DFT results

orthorhombic MnFeCo$_6$Ga$_4$ (Cmmm, orthorhombic), superlattice with 1/1 periodicity by DFT-r2SCAN => electronic DOS in a window of about ±0.4 eV centered on the Fermi energy 0.590 states/eV per atom, near-E$_F$ spin polarization -12.97 %, highest spin magnetic moment among all atomic sites 3.319 μ_B
Ir3Ge2 (P-3m1) by DFT-r2SCAN => electronic DOS in a window of about ±0.4 eV centered on the Fermi energy 0.234 states/eV per atom
Pt4Ag2InGa (P4/mmm), 1 + 1 superlattice by WC => electronic DOS in a window of about ±0.4 eV centered on the Fermi energy 0.274 states/eV per atom
AuF2 (Immm) by SCAN+rVV10 => electronic DOS in a window of about ±0.4 eV centered on the Fermi energy 0.302 states/eV per atom